Computed values

With r2SCAN on r2SCAN+rVV10 geometries, we obtain for the 180° domain wall on (010) in polar orthorhombic (Pca21) Hf0.500Zr0.500O2 (with the tetragonal pattern reversed and the polar layers in register, which is locally Pbca, one random arrangement of 168 sites) (remark: not checked against measurements) a domain wall energy of -18 mJ/m² and a mean barrier for the wall to move one step, held flat (with oxygen staying in its cation tetrahedron) of 566 mJ/m².

Calculations on the 180° DW on (010) in o-HfO₂ (Pca21) (with the tetragonal pattern kept and the polar layers in register, strained across the polar axis by -1.5% along a and 0% along b) with r2SCAN+rVV10 (remark: not checked against measurements) yield a domain wall energy of 445.1 mJ/m², a domain-wall migration barrier for a one-step shift of the whole wall, with O staying in its cation tetrahedron of 55.0 mJ/m², a lattice depinning field of a rigid domain wall at 0 K for the path keeping oxygen in its cation tetrahedron of 3.6 MV/cm, a ΔP across the wall (O staying in its cation tetrahedron) of 112.6 μC cm⁻² and an expansion normal to the domain wall of 8 pm.

With HSE06 on r2SCAN+rVV10 geometries, we obtain for the 180° DW on (010) in o-Hf₀.₅Zr₀.₅O₂ (Pca21) (with the tetragonal pattern kept and the polar layers in register, cations ordered in planes that alternate along c, at -2% biaxial strain across the polar axis) (remark: not checked against measurements) a domain wall energy of 389 mJ/m² and a domain-wall migration barrier for a one-step shift of the whole wall, with O staying in its cation tetrahedron of 29.0 mJ/m².

Calculations on the (101̄0)-oriented 180° domain wall in LiI with the wurtzite structure (the zigzag inversion boundary IDB*, at +3% biaxial strain across the polar axis) with r2SCAN+rVV10 (remark: not checked against measurements) yield a domain wall energy of 19.7 mJ/m², a domain-wall sideways-motion barrier per unit area (entire wall advancing one step) of 41.2 mJ/m², a critical field for barrierless motion of the entire domain wall at 0 K of 9.4 MV/cm and a ΔP between the adjacent domains of 39.7 μC cm⁻².